Calculated properties

## elementary step AlH(CH3)2* → AlH(CH3)* + CH3* over the Al termination of Al3Ti(110) in the presence of preadsorbed chlorine (10.0 atoms/nm²), slab area 1.4 × 10⁻¹⁴ cm² per cell
RPBE//rev-vdW-DF2 results
remark: the layer has a lower arrangement that the search missed; the surface itself rearranges; may include a further rebuilding of the surface; any barrier to entering the layer is left out; only an estimate, as no saddle converged
transition-state energy referenced to the vapour-phase reactant: 0.96 eV